Simulation summary

rev-vdW-DF2 run on ordered W0.5Mo0.5Te2 [P-6m2], point defect Mo_Te^× (next to 3 W), 24 atoms per supercell, pure elements as reference finished: E_f = 3.91 eV